At the r²SCAN level, K2LiRuH6 in P-3m1, trigonal shows a bulk modulus of 17 GPa.
At the r²SCAN level, Sc2Ti2O7 in C2/m shows a bulk modulus of 147 GPa.
At the r²SCAN level, Sr3Ga3NbSi2O14 in P321 shows a bulk modulus of 104 GPa.
At the r²SCAN+rVV10 level, ZnAlSbTe in P3m1, trigonal shows a bulk modulus of 54 GPa.
At the r²SCAN+D4 level, Ag3SbTe3 in Pnma, orthorhombic shows a bulk modulus of 16 GPa.
At the r²SCAN level, Ti3AlC4 in Pm-3m, cubic shows a bulk modulus of 246 GPa.
According to r²SCAN, Hf2Mo2C3 in R-3m has a bulk modulus of 263 GPa.
According to r²SCAN, OsAsP in P2/m has a bulk modulus of 199 GPa.
According to r²SCAN+rVV10, Rb3AuPb4 in Pmmn, orthorhombic has a bulk modulus of 16 GPa.
At the r²SCAN+U+rVV10 level, Cs6Na2MnW6O24·12H2O in R-3m, rhombohedral shows a bulk modulus of 38 GPa.
At the r²SCAN+U level, Fe7Si4O16 in P21/c, monoclinic shows a bulk modulus of 137 GPa.
At the r²SCAN level, BaSr3SbAsO in I4mm, tetragonal shows a bulk modulus of 43 GPa.
According to r²SCAN, rhombohedral yttrium oxyfluoride has a bulk modulus of 146 GPa.
At the r²SCAN+rVV10 level, CdInAsS in R3m, rhombohedral shows a bulk modulus of 61 GPa.
At the r²SCAN level, HfCoGe2 in Pbam shows a bulk modulus of 149 GPa.
At the r²SCAN level, EuPtGa in Pnma, orthorhombic shows a bulk modulus of 90 GPa.